DFT results

According to HSE12s, the (100) surface of ScZr2Au6 (C2/m) (8.6 Å film) has a computed bandgap energy of 0.00 eV.
At the BEEF-vdW level, NiCo3Al4 (Cmmm) shows a computed bandgap energy of 0.00 eV.
At the DFT (PBEsol) level, a neutral cobalt vacancy defect (Vac<sub>Co</sub>) in Al<sub>2</sub>Cu<sub>3</sub>CoHf<sub>2</sub> (P3m1) (32-atom supercell, elemental reference states) shows a formation energy E<sub>f</sub> of 1.87 eV.
At the r2SCAN meta-GGA level, a neutral Nb-on-Ag antisite defect (NbAg) in Nb3Mo3AgAl (R3) (32-atom simulation cell) shows a mean radial displacement of the defect's first coordination shell (positive outward) of -0.004 angstrom and a maximum atomic displacement in the host lattice of 0.060 angstrom.
According to DFT (PBEsol), a neutral cobalt vacancy defect (Vac<sub>Co</sub>) (site 3 of 4) in Co<sub>8</sub>MoNb<sub>2</sub>Ta (Cm) (36 atoms per supercell) has a density of states within about 0.4 eV of the Fermi energy of 1.422 states/eV per atom and a largest atomic spin magnetic moment of 0.000 μB.
According to BLYP, the (100) face of RhIr<sub>3</sub> (I4/mmm) (9.5-Å-thick slab) (remark: doubtful: it includes the strain energy of another functional's geometry) has a surface energy of 2.25 J m⁻².
According to PET-OMAD-S (machine-learned potential), CdBiS2Cl (C2/m) has a lowest zone-centre optic mode frequency (negative when imaginary) of 36.42 cm-1.
At the vdW-DF2 level, MnMgCd<sub>6</sub>S<sub>4</sub>Se<sub>4</sub> (P2/m) shows a volume of 23.5 Å3/atom.
According to DFT (PBEsol), CoKCl<sub>3</sub> (P6<sub>3</sub>/mmc) has a volume of 22.9 Å3/atom.
According to DFT (PBEsol), YCaAsS (R3m) (remark: doubtful: the gap is so narrow that the bands may be inverted) has a m<sub>h</sub>* (harmonic average over directions) of 0.348 m₀.
According to OFR2, a neutral carbon vacancy defect (Vac<sub>C</sub>) in AuTi<sub>4</sub>C<sub>2</sub>As (P-6m2) (32-atom supercell, elemental reference states) (remark: doubtful: it includes the strain energy of another functional's geometry) has a formation energy E<sub>f</sub> of 2.89 eV.
According to r2SCAN meta-GGA, the (11-20) surface of Sc4PtCu2Al (R-3m) (11.5 Å film) has a computed bandgap energy of 0.00 eV.
At the r2SCAN meta-GGA level, tantalum on the niobium site (Ta<sub>Nb</sub>) (site 2 of 2) in TiNb<sub>2</sub>SiC<sub>4</sub> (P3m1) (substituted fraction x = 1/8) shows a cell parameter a of 3.331 angstrom, a length of lattice vector c of 10.76 angstrom, a ⟨d⟩ from the doped site to its 4 NNs of 2.064 angstrom and a ΔV/V (per-atom volumes) of -0.028 %.
At the r2SCAN meta-GGA level, Sn<sub>2</sub>Rh<sub>3</sub>Sc<sub>2</sub> (Cm) shows a computed bandgap energy of 0.00 eV.
At the DFT (PBEsol) level, neutral gallium on the silver site (Ga<sub>Ag</sub>) in Ga<sub>2</sub>InAg (P4/mmm) (32-atom supercell, elemental reference states) shows a formation energy E<sub>f</sub> of 0.13 eV.
At the MS0 level, RuCuNi<sub>6</sub>Co<sub>4</sub> (I4/mmm) (remark: doubtful: it includes the strain energy of another functional's geometry) shows an E<sub>f</sub> of 0.01 eV per atom.
According to HSE06 hybrid DFT, the (100) surface of NiAu5 (C2/m) (13.1 Å film) has a computed bandgap energy of 0.00 eV.
At the SCAN+rVV10 level, the (100) face of AuAsTe (C2/m) (11.5-Å-thick slab) (remark: doubtful: it includes the strain energy of another functional's geometry) shows a surface energy of 0.57 J m⁻².
At the HSE06 hybrid DFT level, a neutral H interstitial in LaNi6Si4 (P-6m2) (33-atom cell) shows a density of states within about 0.4 eV of the Fermi energy of 0.411 states/eV per atom.
At the PET-OMat-S (machine-learned potential) level, Ga<sub>6</sub>Ir<sub>2</sub>CeLa (Amm2) shows a G<sub>VRH</sub> of 21.49 GPa, a Hill-averaged Young's modulus of 59.42 GPa, a maximum zone-centre phonon frequency ω<sub>max</sub> of the modelled cell of 241.6 cm-1, an enthalpy of mixing ΔH<sub>mix</sub> from the I4mm end members CeIrGa<sub>3</sub> and LaIrGa<sub>3</sub> of 3.572 meV per atom, a Poisson's ratio (Voigt–Reuss–Hill average) of 0.383 and a longitudinal wave velocity of the polycrystalline aggregate of 3.541 km/s.
According to DFT (PBEsol), a neutral sodium self-interstitial (Na<sub>i</sub>) in MoNa<sub>2</sub>F<sub>6</sub> (P-31m) (27 atoms per supercell) has a computed widest band gap in the vicinity of the Fermi level of 4.101 eV and a computed energy gap between occupied and unoccupied states of 0.000 eV.
At the AK13 level, Fr2RbBiF6 (Fm-3m, No. 225) shows a computed widest band gap in the vicinity of the Fermi level of 6.393 eV and a computed energy gap between occupied and unoccupied states of 6.393 eV.
At the r2SCAN meta-GGA level, Pb substituting for Mo in β-MoB2 (R-3m) (1 in 8) shows a cell parameter a of 3.027 angstrom, a length of lattice vector c of 21.58 angstrom, a ⟨d⟩ from the doped site to its 10 NNs of 2.559 angstrom and a ΔV/V (per-atom volumes) of 4.300 %.
According to HSE06 hybrid DFT, neutral lead on the tin site (Pb<sub>Sn</sub>) (next to 1 Se and 5 Te) in SnPb<sub>2</sub>SeTe<sub>2</sub> (P1) (24 atoms per supercell) (remark: doubtful: the cells may differ in a second way, such as a distortion that only some of them made, so their differences needn't come from the stated change) has a computed widest band gap in the vicinity of the Fermi level of 0.518 eV and a computed energy gap between occupied and unoccupied states of 0.518 eV.
At the r2SCAN+rVV10 level, MnBaAs<sub>2</sub>O<sub>8</sub> (C2/m) (remark: not the ground state) shows a largest atomic spin magnetic moment of 2.579 μB.
According to DFT (PBEsol), the (100) face of BiInAg (Immm) (4.2-Å-thick slab) has a vacuum work function of 4.56 eV.
According to HSE06 hybrid DFT, gallium on the silicon site (Ga<sub>Si</sub>) (site 3 of 5) in ordered Sn<sub>0.1875</sub>Si<sub>0.3125</sub>Ge<sub>0.5</sub> (Pm) (substituted fraction x = 1/10) has a computed widest band gap in the vicinity of the Fermi level of 0.438 eV and a computed energy gap between occupied and unoccupied states of 0.000 eV.
At the DFT (PBEsol) level, a neutral nitrogen vacancy defect (Vac<sub>N</sub>) (next to 3 Al and 1 Ga) in Al<sub>6</sub>GaBN<sub>8</sub> (F-43m) (32-atom supercell, elemental reference states) shows a formation energy E<sub>f</sub> of 4.84 eV.
According to r2SCAN meta-GGA, hydrogen on the oxygen site (H<sub>O</sub>) in SnSc<sub>3</sub>O (Pm-3m) (substituted fraction x = 1/8) has a density of states within about 0.4 eV of the Fermi energy of 0.851 states/eV per atom.
According to r2SCAN meta-GGA, the (101) face of Mn<sub>2</sub>GeSe<sub>4</sub> (I-42m) (5.1-Å-thick slab) (remark: not the ground state) has an EA of 4.52 eV.
At the rev-vdW-DF2 level, a 2D sheet of Mo<sub>3</sub>Ta<sub>2</sub>S<sub>5</sub>Se<sub>5</sub> (Cm) (layer count 1) shows a density of states within about 0.2 eV of the Fermi energy of 0.416 states/eV per atom.
According to HSE06 hybrid DFT, LiNa<sub>4</sub>SbO<sub>5</sub> (Cm) has a volume of 12.8 Å3/atom.